Task: estimate the DFT-r2SCAN result for the (101) facet of Pd5 Si2 Y2 (P4/mmm) (Pd-terminated, with Pd and Si beneath).
Answer: work function Φ 4.3 eV

Task: estimate the r²SCAN+rVV10 result for the (001) facet of Cs1 Cu1 Se3 U1 (Cmcm) (terminated by half a plane of CsCuSe, with Se beneath).
Answer: work function Φ 3.8 eV

Q: What does DFT-r2SCAN give for the (101) facet of Fe6 Ga6 Sc1 (Immm) (Ga-terminated, with Ga and 4 Fe beneath)?
A: The work function Φ is 4.4 eV.

Task: estimate the r²SCAN+rVV10 result for the (110) facet of B4 Br23 Tb16 (C2/m) (terminated by 3 Br (out of 9 Br), with 5 Tb beneath).
Answer: work function Φ 3.4 eV

Task: estimate the DFT-r2SCAN result for the (11-21) facet of Fe1 Ge1 Hf1 (P-62m) (terminated by 2 Ge, with 2 Hf beneath).
Answer: work function Φ 4.5 eV

Q: What does DFT-r2SCAN give for the (001) surface of HfTiCu2Sn4 (P4mm) (ending in 2 Sn over Hf)?
A: The work function Φ is 4.7 eV.

Q: What does DFT-r2SCAN give for the (010) surface of Sc4AsTe3 (Cmmm) (ending in Sc2AsTe over Sc)?
A: The work function Φ is 3.4 eV.

Q: What does DFT-r2SCAN give for the (101) surface of U4Al7Si5 (I4/mmm) (ending in half a plane of Al2Si2 over U2Al)?
A: The work function Φ is 3.9 eV.